DFT results

PBE+D3(BJ) run on berndtite (S2Sn) (P-3m1) finished: calculated electronic band gap = 1.23 eV; vs experimental value: band gap 2.28 eV (single crystal, 300 K, indirect, XPS and IPES)